ordered Mg0.5Hg0.25Zn0.25S (No. 160) by DFT (PBEsol) (remark: doubtful) => low-frequency dielectric constant 10
Cs2NH5 (Cm), (010) surface, 4.4 Å film by hybrid DFT (HSE06) => E_vac − E_CBM 0.5 eV
LaZnSi (No. 194), neutral vacant lanthanum site, relative to the pure elements, supercell of 24 atoms by DFT (LDA) (remark: doubtful: it includes the strain energy of another functional's geometry) => E_f 4.4 eV
LaScB2O6 (R-3), Sr substituting for La, 1 in 4 by DFT (r2SCAN) => unit-cell parameter a 4.987 Å, lattice parameter c 16.57 Å, average bond length at the dopant site (6 nearest neighbors) 2.534 Å, relative change in mean atomic volume 0.665 %
Ge5Si2 (No. 74) by DFT (LDA) (remark: doubtful: the k-points may have missed a band edge, or a crossing of bands) => computed largest spacing between adjacent energy levels near the Fermi level 0.417 eV, computed E_LUMO − E_HOMO 0.417 eV
Ca4LuB3O10 (Cm), neutral O vacancy (site 4 of 6), 36-atom cell, from the pure elements by DFT (r2SCAN) => E_f 6.6 eV
LiAgSO4 (No. 82), (100) facet, thickness t = 10.1 Å by hybrid DFT (HSE06) => ⟨dNN⟩ 1.652 Å, film thickness (nucleus to nucleus) 9.687 Å, shortest nearest-neighbor distance 1.454 Å
ordered In0.5Al0.5Se (No. 9), neutral vacant aluminum site, relative to the pure elements, supercell of 32 atoms by hybrid DFT (HSE06) (remark: doubtful: it includes the strain energy of another functional's geometry) => E_f 2.4 eV
In3Ga4Sb7 (No. 1) by hybrid DFT (HSE06) => computed largest spacing between adjacent energy levels near the Fermi level 0.512 eV, computed E_LUMO − E_HOMO 0.512 eV
Mg2Rh3Si (Cmmm) by DFT (r2SCAN) => unit-cell parameter a 4.239 Å, cell length b 12.73 Å, lattice parameter c 6.126 Å, density 7.745 g/cm^3, ⟨dNN⟩ 2.552 Å, shortest nearest-neighbor distance 2.488 Å
Zr2TaFe, slab model of the (110) surface, about 9 Å thick, with cobalt in place of the outermost iron by BLYP => density of states within about 0.2 eV of the Fermi energy 0.899 states/eV per atom
Pb3Zn2S5 (No. 12), (010) facet, thickness t = 8.2 Å by HSEsol+SOC => valence band maximum below the vacuum level 5.5 eV
ZnIn2Se2S2 (No. 35) by hybrid DFT (HSE06) => reciprocal of the direction-averaged inverse hole effective mass 0.411 m_e, excess enthalpy over a mechanical mixture of P-42m ZnIn2Se4 and P-42m ZnIn2S4 3.682 meV per atom
ZrTi2V3C6 (C2/m), Mo substituting for Ti, 1 in 4 by SevenNet-l3i5 (machine-learned potential) => ΔE_sub 1.8 eV
OsGa2 (No. 70), cadmium at the gallium position, 1 of 24 replaced by r2SCAN+D3(BJ)+SOC (remark: doubtful: it includes the strain energy of another functional's geometry) => ΔE_sub 2.0 eV
AuCoS2 (No. 166), (11-20) facet, thickness t = 10.0 Å by DFT (r2SCAN) => ⟨dNN⟩ 2.217 Å, film thickness (nucleus to nucleus) 8.419 Å, shortest nearest-neighbor distance 2.125 Å
PbSnSSe (No. 6), neutral vacant sulfur site (next to 1 Pb and 2 Sn), relative to the pure elements, supercell of 32 atoms by rVV10 => E_f 2.4 eV
SrAgCu2 (No. 160), (11-20) facet, thickness t = 4.3 Å by DFT (r2SCAN) => computed band gap 0.0 eV
Sc3Zn4Si2 (P-62m), (10-10) surface, 22.2 Å film by HISS => WF 3.4 eV
KNaPH (P3m1), (11-20) surface, 12.4 Å film by TM (remark: doubtful: it includes the strain energy of another functional's geometry) => surface energy 0.4 J/m2
Zr2NbBi (No. 123) by DFT (PBEsol) => θD^el 293.6 K
ScTi2PtN (No. 140), neutral vacant titanium site, relative to the pure elements, supercell of 30 atoms by r2SCAN+SOC (remark: doubtful: it includes the strain energy of another functional's geometry) => E_f 3.6 eV
NbW6CN6 (P3m1) by r2SCAN+rVV10 => density of states within about 0.4 eV of the Fermi energy 0.415 states/eV per atom
NbMoCr4 (F-43m) by DFT (r2SCAN) => unit-cell parameter a 6.828 Å, density 8.280 g/cm^3, ⟨dNN⟩ 2.551 Å, average bond length from Mo to its 16 closest atoms 2.862 Å